First-principles data

formula & symmetry & case & functional & result \\
\hline
HfPt2Al3 & Pmc2_1, orthorhombic & - & r2SCAN meta-GGA & η_Q(Hf) 0.17 \\
wurtzite gallium nitride & - & Ga-site Mn & r2SCAN with HSE06 band edges & transition level ε(+/2+) measured from the VBM 0.95 eV; transition level ε(+/2+) measured down from the CBM 2.25 eV \\
Ca2Sc2Si2O & I4/mmm, tetragonal & - & HSE06+SOC & intrinsic Seebeck coefficient at 300 K with DOS scattering 49 μV/K; intrinsic Seebeck coefficient at 600 K with DOS scattering 58 μV/K; intrinsic Seebeck coefficient at 900 K with DOS scattering 53 μV/K \\
LiAuThTe3 & Cmcm, orthorhombic & gold-197 Mössbauer spectra & r2SCAN+rVV10 & Au quadrupole splitting 0.09 mm/s; V_zz(Au) 0.89 ×10²¹ V/m²; η_Q(Au) 0.15 \\